DFT results

crystal & symmetry & measured & theory & result \\
\hline
Ca2BiTaO6 & P21 & - & r2SCAN & shear elastic modulus 62 GPa; elastic modulus (E) 159 GPa \\
Zn$_2$CaSb$_2$ & P-3m1, #164 & - & r²SCAN+rVV10 & magnetic moment 0.0 Bohr magnetons per atom \\
Cs2AlOHF5 & P21/c & - & r²SCAN+rVV10 & shear elastic modulus 18 GPa; elastic modulus (E) 46 GPa \\
Co$_3$FeW$_2$Ti$_2$CaNaAs$_6$ & Pm, #6 & - & r2SCAN & V/N 17 Å^3/atom \\
Ge5Te4I & I4/mmm & - & r²SCAN+rVV10 & plasma frequency along the a axis 4.12 eV; plasma frequency for light polarized along b 4.12 eV; plasma frequency along the c axis 3.01 eV; maximum directional plasma frequency ω$_p$,max 4.12 eV \\
zinc sulfide & P6$_3$/mmc, #194 & ZnS (wurtzite 2H, P63mc): density = 4.089 g/cm³ (X-ray density); ZnS (zinc blende, F-43m): band gap = 3.68 eV (direct, bulk) & HSE06 & calculated smallest valence-to-conduction band separation at the same k-point 2.56 eV; density 4.01 g/cm3; formation energy with respect to competing phases 170 meV atom⁻¹ \\
platinum(IV) sulfate & C2/m, #12 & - & DD-r²SCANH with spin-orbit coupling & calculated band gap E$_g$ 5.1 eV \\
Pd$_4$Mg$_4$Li$_2$GeSb$_3$ & Cmm2, #35 & - & r²SCAN+rVV10, from the optical spectrum & free-carrier plasma energy 4.78 eV \\